Calculated properties

PBEsol predicts that interstitial Ru in HfO2 (space group Pca21) (in the lowest form on its migration path) (remark: a rival form or path lies close; not checked against measurements) has a relaxation volume for q = +1, EF at the VBM of 15.2 Å³ and a relaxation volume for q = +1, EF at the CBM of 17.0 Å³.
DD-r2SCAN gives F on N's site next to P on N's site in wurtzite GaN (space group P63mc) (in its lowest form at each charge) (remark: not checked against measurements) a relaxation volume in charge state 0 of 19.3 Å³, a slope of the defect formation energy versus biaxial strain in the (001) plane (tensile positive) for charge state 0 of -303 meV/%, a dE_f/dε for uniaxial stress ∥ [100] (ε > 0 in tension, q = 0, min. over orientations) of -173 meV/% and a dE_f/dε for uniaxial stress ∥ [100] (ε > 0 in tension, q = 0, max. over orientations) of 10 meV/%.
DD-r2SCAN gives a chlorine-on-carbon substitution in beta-SiC (lowest-energy configuration for each charge state) (remark: not checked against measurements) a relaxation volume for q = +3, EF at the VBM of 10.4 Å³, a relaxation volume for q = +3, EF at the CBM of 9.5 Å³, a strain derivative of the defect formation energy, dE_f/dε, for biaxial tension in the (001) plane, q = +3, EF at the VBM of -205 meV/% and a linear coefficient of E_f(ε) for uniaxial stress in the [110] direction, ε > 0 in tension, charge state +3, εF at the VBM of -109 meV/%.
HSE06 predicts that oxygen on a lattice site adjacent to germanium on a lattice site in diamond (C) (lowest-energy configuration for each charge state) has a relaxation volume for q = -1, EF at the VBM of 13.9 Å³, a relaxation volume for q = -1, EF at the CBM of 13.0 Å³, a lower bound over defect orientations of the formation energy change per unit tensile biaxial strain in the (001) plane, charge -1, Fermi level at VBM of -797 meV/%, a maximum dE_f/dε over defect orientations for biaxial tensile strain in the (001) plane, q = -1, EF at the VBM of -587 meV/%, a lowest slope of formation energy vs. tensile strain among defect orientations, uniaxial stress along [110], charge -1, Fermi level at the valence band maximum of -585 meV/% and a formation energy change per unit tensile strain under [110] uniaxial stress, highest value over orientations, q = -1, EF at the valence band maximum of -63 meV/%.
HSE06 predicts that an yttrium-on-silicon substitution in zinc-blende Si0.5Ge0.5 (space group F-43m, No. 216) (alloy with ordered site occupancies, energetically preferred defect structure taken separately for each charge) (remark: not checked against measurements) has a relaxation volume for q = -1, EF at the VBM of 12.7 Å³, a relaxation volume for q = -1, EF at the CBM of 15.5 Å³, a strain derivative of the defect formation energy, dE_f/dε, for biaxial tension in the (001) plane, q = -1, EF at the VBM of -87 meV/%, a lowest slope of formation energy vs. tensile strain among defect orientations, uniaxial stress along [110], charge -1, Fermi level at the valence band maximum of -59 meV/% and a formation energy change per unit tensile strain under [110] uniaxial stress, highest value over orientations, q = -1, EF at the valence band maximum of -25 meV/%.
r2SCAN gives one P atom captured by the Sc monovacancy in Al3Sc (space group Pm-3m, No. 221) (P adjacent to 8 Al and 1 Sc) (remark: rough, from a coarse k-mesh) an Ω_rel of 4.1 Å³.
r2SCAN gives F on O's site in anatase TiO2 (space group I41/amd) (in its lowest form at each charge) (remark: not checked against measurements) a relaxation volume for q = +1, EF at the VBM of 2.1 Å³, a relaxation volume for q = +1, EF at the CBM of 1.6 Å³, a strain derivative of the defect formation energy, dE_f/dε, for biaxial tension in the (001) plane, q = +1, EF at the VBM of -11 meV/%, a lowest slope of formation energy vs. tensile strain among defect orientations, uniaxial stress along [100], charge +1, Fermi level at the valence band maximum of -8 meV/% and a formation energy change per unit tensile strain under [100] uniaxial stress, highest value over orientations, q = +1, EF at the valence band maximum of -1 meV/%.
r2SCAN gives a gallium-on-aluminum substitution in NiAl (space group Pm-3m, No. 221) a defect relaxation volume (216-site supercell) of 0.3 Å³, a shortest defect–Ni distance of 2.48 Å and a QTAIM charge of the Ga defect atom of 0.18 e.
r2SCAN gives Ti on Al's site in Al3Zr (space group I4/mmm) (the 4e Al site, D023 structure) a defect relaxation volume (200-site supercell) of 3.0 Å³, a shortest defect–Al distance of 2.82 Å, a Δr(Ti), displacement of the defect atom from the site centre of 0.19 Å and a QTAIM charge of the Ti defect atom of 0.73 e.
HSE06 predicts that a titanium-on-gallium substitution in InGaZnO4 (space group P2/m, No. 10) (cation-ordered structure, lowest-energy configuration for each charge state) (remark: not checked against measurements) has a relaxation volume for q = +1, EF at the VBM of 4.2 Å³, a relaxation volume for q = +1, EF at the CBM of 7.9 Å³, a strain derivative of the defect formation energy, dE_f/dε, for biaxial tension in the (001) plane, q = +1, EF at the VBM of 76 meV/% and a linear coefficient of E_f(ε) for uniaxial stress in the [100] direction, ε > 0 in tension, charge state +1, εF at the VBM of 20 meV/%.
r2SCAN gives a nitrogen vacancy defect adjacent to a zinc-on-aluminum substitution in AlN (lowest-energy configuration for each charge state) (remark: not checked against measurements) a relaxation volume for q = +1, EF at the VBM of 5.5 Å³, a relaxation volume for q = +1, EF at the CBM of 12.2 Å³, a strain derivative of the defect formation energy, dE_f/dε, for biaxial tension in the (001) plane, q = +1, EF at the VBM of -3 meV/%, a lowest slope of formation energy vs. tensile strain among defect orientations, uniaxial stress along [100], charge +1, Fermi level at the valence band maximum of -8 meV/% and a formation energy change per unit tensile strain under [100] uniaxial stress, highest value over orientations, q = +1, EF at the valence band maximum of 3 meV/%.
r2SCAN predicts that one chlorine atom captured by a single vacancy in Pt (space group Fm-3m, No. 225) (nearest neighbors of Cl: 9 Pt) (remark: run without spin, though r2SCAN would give the crystal moments; rough, from a coarse k-mesh) has an Ω_rel of 5.5 Å³.
r2SCAN gives a phosphorus-on-oxygen substitution in α-Al2O3 (space group R-3c, No. 167) (lowest-energy configuration for each charge state) (remark: not checked against measurements) a relaxation volume in charge state 0 of 16.7 Å³.
HSEsol predicts that Hg on Si's site in alpha-quartz SiO2 (space group P3221) (in its lowest form at each charge) (remark: a doubtful state; depends on the cell's size; not checked against measurements) has a relaxation volume in charge state 0 of 42.8 Å³, a slope of the defect formation energy versus biaxial strain in the (001) plane (tensile positive) for charge state 0 of -204 meV/%, a dE_f/dε for uniaxial stress ∥ [100] (ε > 0 in tension, q = 0, min. over orientations) of -150 meV/% and a dE_f/dε for uniaxial stress ∥ [100] (ε > 0 in tension, q = 0, max. over orientations) of -17 meV/%.
PBEsol gives a carbon vacancy defect in cubic TiC (remark: not checked against measurements) an Ω_rel of 0.6 Å³, a slope of the defect formation energy versus biaxial strain in the (001) plane (tensile positive) of -16 meV/% and a ∂E_form/∂ε for [100] uniaxial loading with free lateral relaxation, tensile strain positive of -7 meV/%.
r2SCAN gives an interstitial magnesium atom in Si (lowest-energy configuration for each charge state) a relaxation volume for q = +2, EF at the VBM of 14.1 Å³, a relaxation volume for q = +2, EF at the CBM of 8.4 Å³, a strain derivative of the defect formation energy, dE_f/dε, for biaxial tension in the (001) plane, q = +2, EF at the VBM of -108 meV/% and a linear coefficient of E_f(ε) for uniaxial stress in the [110] direction, ε > 0 in tension, charge state +2, εF at the VBM of -51 meV/%.
HSE06 predicts that interstitial O in beta-Si3N4 (space group P63/m) (in the lowest form on its migration path) (remark: not checked against measurements) has a relaxation volume in charge state 0 of 2.6 Å³.
r2SCAN gives a platinum-on-hafnium substitution in ordered Hf0.5Zr0.5O2 (space group Pc, No. 7) (alloy with ordered site occupancies, energetically preferred defect structure taken separately for each charge) (remark: not checked against measurements) a relaxation volume for q = -1, EF at the VBM of 1.8 Å³ and a relaxation volume for q = -1, EF at the CBM of -0.3 Å³.
r2SCAN predicts that one F atom captured by the N monovacancy in Ta2N (space group P-31m, No. 162) (minimum-energy N position, F coordination: 4 Ta + 2 N) (remark: rough, from a coarse k-mesh) has an Ω_rel of 6.7 Å³.
r2SCAN gives a lithium-on-gallium substitution in GaP (lowest-energy configuration for each charge state) (remark: not checked against measurements) a relaxation volume for q = -1, EF at the VBM of 0.5 Å³, a relaxation volume for q = -1, EF at the CBM of 3.5 Å³, a strain derivative of the defect formation energy, dE_f/dε, for biaxial tension in the (001) plane, q = -1, EF at the VBM of -3 meV/%, a lowest slope of formation energy vs. tensile strain among defect orientations, uniaxial stress along [110], charge -1, Fermi level at the valence band maximum of -23 meV/% and a formation energy change per unit tensile strain under [110] uniaxial stress, highest value over orientations, q = -1, EF at the valence band maximum of 20 meV/%.
r2SCAN predicts that interstitial Cl in Ru2Al3 (space group I4/mmm) (most stable site, Cl next to 2 Al and 4 Ru) (remark: rough, from a coarse k-mesh) has an Ω_rel of 21.6 Å³.
RPBE predicts that a titanium-on-cobalt substitution in B20 CoSi (remark: not checked against measurements) has an Ω_rel of 10.1 Å³, a m_loc (solute) of 0.0 μ_B, a defect-induced change in total magnetic moment of 0.0 μ_B, a slope of the defect formation energy versus biaxial strain in the (001) plane (tensile positive) of -158 meV/% and a ∂E_form/∂ε for [100] uniaxial loading with free lateral relaxation, tensile strain positive of -57 meV/%.
r2SCAN gives an interstitial boron atom in orthorhombic NiSi (space group Pnma, No. 62) (lowest-energy state along the hop path) (remark: a rival form or path lies close; not checked against measurements) an Ω_rel of 5.5 Å³.
r2SCAN gives an arsenic vacancy defect adjacent to a phosphorus-on-arsenic substitution in GaAs (lowest-energy state along the hop path) (remark: this method missed its lab check) a relaxation volume for q = -1, EF at the VBM of -30.3 Å³ and a relaxation volume for q = -1, EF at the CBM of -48.1 Å³.
r2SCAN gives one H atom captured by the Mo monovacancy in MoN (space group Pnma, No. 62) (nearest neighbors of H: 1 N) (remark: rough, from a coarse k-mesh) an Ω_rel of -2.6 Å³.
r2SCAN predicts that manganese on a lattice site in Ta (space group Im-3m, No. 229) (remark: the same calculation in PBEsol missed its lab check) has an Ω_rel of -7.5 Å³, a slope of the defect formation energy versus biaxial strain in the (110) plane (tensile positive) of 90 meV/% and a ∂E_form/∂ε for [100] uniaxial loading with free lateral relaxation, tensile strain positive of 24 meV/%.
r2SCAN gives magnesium on a lattice site in Rh (space group Fm-3m, No. 225) a defect relaxation volume (216-site supercell) of 1.7 Å³, a shortest defect–Rh distance of 2.70 Å and a QTAIM charge of the Mg defect atom of 1.62 e.
HSE06 gives an interstitial sodium atom in tetragonal GeO2 (lowest-energy state along the hop path) (remark: not checked against measurements) a relaxation volume for q = +1, EF at the VBM of 13.6 Å³ and a relaxation volume for q = +1, EF at the CBM of 22.0 Å³.
HSEsol predicts that a calcium vacancy defect in CaF2 (space group Fm-3m, No. 225) (lowest-energy configuration for each charge state) (remark: not checked against measurements) has a relaxation volume for q = -1, EF at the VBM of 10.2 Å³ and a relaxation volume for q = -1, EF at the CBM of -0.9 Å³.
r2SCAN gives the tungsten self-interstitial in W (space group Im-3m, No. 229) (two W atoms sharing one W site, pair axis roughly ∥ ⟨1-22⟩) a defect relaxation volume (108-site supercell) of 26.6 Å³, a vibrational contribution to the formation entropy of 11.3 k_B and a QTAIM charge of the W interstitial atom of -0.31 e.
r2SCAN (VASP) predicts that Al_Ag at the ISF on the (111) plane in Ag (space group Fm-3m, No. 225) has a ΔV_rel at a site remote from the fault plane of -2.3 Å³.
PBEsol predicts that an interstitial boron atom in TiN (lowest-energy state along the hop path) (remark: a rival form or path lies close; not checked against measurements) has an Ω_rel of 8.4 Å³.